Calculated properties

the β-Ga2O3(100)/TiN interface was studied in r2SCAN with HSE06 band edges (remark: this method failed its lab check), where its electron barrier equals 0.02 eV and its hole barrier equals 4.16 eV. When TiN on Ga2O3 (β) is measured, the Schottky barrier for electrons is 0.98 eV (3e+17 carriers per cm³, n-type, TiN by ALD at 350 C, ideality factor 1.09, I-V).
Within HSE06 with spin–orbit coupling, Ge/Al0.0625Ga0.9375As on GaAs(110) (remark: this method failed a lab check: barrier for electrons) is found to have an electron barrier from the first layer into the second of 0.038 eV.
CuPd(110) on CaMoO4(112) (scheelite structure) was studied in r2SCAN+rVV10 (remark: this method failed a lab check: a work of adhesion's change between two substrates), where its work of separation equals 0.79 J/m², its work of adhesion (at most twice the metal's surface energy) equals 0.79 J/m² and its contact angle equals 127 degrees.
Within r2SCAN+rVV10 with HSE06 band edges, tetragonal CuInSe2(101)/tetragonal La2O2Te(103) is found to have a valence offset (film less substrate) of -0.24 eV and a conduction offset (film less substrate) of -2.12 eV.
the Si(110)/Rh2Si interface, with H segregated at the interface was studied in r2SCAN with HSE06 band edges (remark: this method failed its lab check), where its electron barrier equals 0.52 eV and its hole barrier equals 0.60 eV.
La(111) on NiSi(210) (MnP structure) was studied in r2SCAN+rVV10 (remark: this method failed its lab check), where its work of separation equals 3.26 J/m², its work of adhesion (at most twice the metal's surface energy) equals 1.70 J/m² and its contact angle equals 0 degrees.
Within r2SCAN+rVV10, bcc Na(100) deposited on cubic PrN(100) is found to have a shortest distance across of 2.55 Å and an interface dipole of -0.03 eV.
Fm-3m CaS(100) on P21/c La2SiO5(10-1) was studied in r2SCAN+rVV10 with HSE06 band edges, where its valence offset (film less substrate) equals 1.75 eV and its conduction offset (film less substrate) equals -1.09 eV.